| compound | symmetry | system | theory | remark | electron band mass [mₑ] |
|---|---|---|---|---|---|
| tetragonal Cs₂SnBrClI₄ | I4mm | - | r2SCAN | - | 0.34 |
| monoclinic Mg₂SnGeO₄ | Cm | - | r2SCAN | - | 0.49 |
| monoclinic niobyl arsenate (NbAsO₅) | Cc | - | PBE | - | 0.80 |
| SnMoO5 | Pm | - | PBEsol | doubtful | 0.76 |
| orthorhombic ordered Hf₀.₂₅Zr₀.₇₅O₂ | Amm2 | (001)-plane biaxial strain: -3%, cell clamped out of plane | vdW-DF-cx | - | 0.88 |
| tetragonal Pb₂ZrHfO₆ | P4/mmm | - | PBEsol | doubtful | 0.26 |
| tetragonal lithium titanosilicate (Li₂TiSiO₅) | P4/nmm | - | PBE | - | 2.14 |
| YScGaN3 | P3m1 | - | PBEsol | - | 0.35 |
| monoclinic ordered Al₀.₇₅In₀.₂₅N | Cm | [010] axis strained uniaxially by -0.75% | PBEsol | - | 0.24 |
| cubic sodium chlorostannate (Na₂SnCl₆) | Fm3̄m | - | optB88-vdW | - | 0.39 |
| tetragonal lead zirconate titanate 50/50 (Pb₂ZrTiO₆) | P4/mmm | at 1.5 GPa | PBEsol | doubtful: the differences between the cells may be largely numerical noise or rounding | 0.75 |
| BaSrTi2O6 | P4/mmm | - | r2SCAN | - | 0.62 |
| InLiZnS2 | I-4m2 | - | PBEsol | - | 0.29 |
| trigonal elemental selenium | P3₂21 | [112̄0] axis strained uniaxially by -1.5% | r2SCAN+D3(BJ) | - | 0.21 |
| trigonal Ga₄Al₂P₃As₃ | P3m1 | [112̄0] axis strained uniaxially by +0.5% | PBEsol | - | 0.12 |
| tetragonal Pb₂ZrSnO₆ | P4/mmm | - | r2SCAN+rVV10 | - | 0.29 |
| monoclinic Y₂HfSiO₇ | Cm | +1% axial strain along [001] at fixed cross-section | LDA | - | 0.48 |
| trigonal ordered Ge₀.₂₅Si₀.₇₅O₂ | P3 | [0001] axis strained uniaxially by +0.8% | PBEsol | - | 0.63 |
| orthorhombic Sr₂OBr₂ | Cmmm | - | WC | - | 0.59 |
| Hf2ZrTi2S10 | - | sheet, -0.5% uniaxial strain in its plane, at right angles to a shortest lattice vector | PBEsol | doubtful | 0.45 |
| MoAsF | R3m | +2.25% uniaxial strain along [1-100], other dimensions held | r2SCAN | doubtful | 0.97 |
| LaNbO4 | P21 | on the lattice of YNbO4 | r2SCAN | - | 0.99 |
| α-germanium(II) sulfide | - | - | r2SCAN+rVV10 | - | 0.30 |
| monoclinic Se₃Cl₂ | P2₁/c | [100] axis strained uniaxially by -2.4% | PBEsol+D3(BJ) | - | 0.72 |